formula & case & functional & remark & result \\
\hline
As in place of one Ru atom in the top plane of the stepped Ru(10-15) surface & - & BEEF-vdW on rescaled rev-vdW-DF2 geometries & the same calculation in rev-vdW-DF2 missed its lab check on pure metals & substitution energy (As taken from gaseous AsH3 minus 3/2 H2, Ru returned to solid Ru) -2.97 eV; segregation energy (from the like site 3.9 Å deep, negative if this site is favored) -3.02 eV \\
one Ti atom filling a monovacancy 3.8 Å beneath the Ir(100) surface & - & rev-vdW-DF2 & this method missed its lab check on pure metals; the real surface reconstructs, unlike this one & substitution energy (Ti taken from solid Ti, Ir returned to solid Ir) -2.40 eV \\
substitutional Cu at a lattice site 2.3 Å below the stepped Mo(321) surface & - & r²SCAN+rVV10 on rescaled rev-vdW-DF2 geometries & the same calculation in rev-vdW-DF2 missed its lab check on pure metals & substitution energy (Cu taken from solid Cu, Mo returned to solid Mo) 1.32 eV; segregation energy (from the like site 4.0 Å deep, negative if this site is favored) 0.14 eV \\
one Br atom filling a monovacancy 2.2 Å beneath the Rh(111) surface & - & BEEF-vdW on rescaled rev-vdW-DF2 geometries & the same calculation in rev-vdW-DF2 missed its lab check on pure metals & substitution energy (Br taken from gaseous HBr minus ½ H2, Rh returned to solid Rh) 3.08 eV; segregation energy (from the like site 4.3 Å deep, negative if this site is favored) -0.13 eV \\
one zirconium atom substituting for silicon in the uppermost plane of the silicon-terminated (112) face of tetragonal MoSi2 & - & rev-vdW-DF2 & this method missed its lab check on pure metals & substitution energy (Zr taken from solid Zr, Si returned to solid Si) -0.27 eV; segregation energy (from the like site 4.4 Å deep, negative if this site is favored) -1.49 eV \\
Mg in place of one Si atom in the top plane of the Co/Si-terminated CoSi(100) surface & - & BEEF-vdW on rescaled rev-vdW-DF2 geometries & the same calculation in rev-vdW-DF2 missed its lab check on pure metals; the clean slab may be magnetic & substitution energy (Mg taken from solid Mg, Si returned to solid Si) 0.76 eV \\
Si-terminated TaSi2(10-12) with one Ta atom 1.2 Å below the surface replaced by Ni & - & RPBE on rescaled rev-vdW-DF2 geometries & the same calculation in rev-vdW-DF2 missed its lab check on pure metals & substitution energy (Ni taken from ferromagnetic solid Ni, Ta returned to solid Ta) 0.84 eV; segregation energy (from the like site 4.2 Å deep, negative if this site is favored) -1.42 eV \\
F in place of one Si atom 5.1 Å below the Si-terminated C49-TiSi2(021) surface & axes a < c < b & rev-vdW-DF2 & this method missed its lab check on pure metals; the real surface would probably be partly covered by its own adatoms & substitution energy (F taken from gaseous HF minus ½ H2, Si returned to solid Si) 2.08 eV \\
NiSi(111) slab with one Nb atom substituted at the Si site 4.9 Å below its Ni/Si-terminated surface & axis convention b < a < c & r²SCAN+rVV10 on rescaled rev-vdW-DF2 geometries & the same calculation in rev-vdW-DF2 missed its lab check on pure metals & substitution energy (Nb taken from solid Nb, Si returned to solid Si) 1.67 eV \\
Mo in place of one Si atom in the top plane of the Si-terminated MnP-type RhSi(011) surface & axes b < a < c & BEEF-vdW on rescaled rev-vdW-DF2 geometries & the same calculation in rev-vdW-DF2 missed its lab check on pure metals; magnetic, but relaxed without spin & substitution energy (Mo taken from solid Mo, Si returned to solid Si) 3.22 eV \\
Co/Si-terminated CoSi2(110) slab with Mo substituted for one of its top-layer Si atoms & Mo moves off-site on relaxation & r²SCAN+rVV10 on rescaled rev-vdW-DF2 geometries & the same calculation in rev-vdW-DF2 missed its lab check on pure metals & substitution energy (Mo taken from solid Mo, Si returned to solid Si) 1.40 eV; segregation energy (from the like site 3.8 Å deep, negative if this site is favored) 0.53 eV \\
one N atom filling a monovacancy 4.7 Å beneath the Al(111) surface & N moves off-site on relaxation & BEEF-vdW on rescaled rev-vdW-DF2 geometries & the same calculation in rev-vdW-DF2 missed its lab check on pure metals & substitution energy (N taken from gaseous NH3 minus 3/2 H2, Al returned to solid Al) 1.21 eV \\